First-principles data

According to DFT-PBEsol, LiNa3Br4 in Pm-3m has an energy of formation of -1.7 eV/atom.
According to MACE-MPA-0 (machine-learned potential), Zn2Pd3Nb in P4/mmm has an energy of formation of -0.5 eV/atom.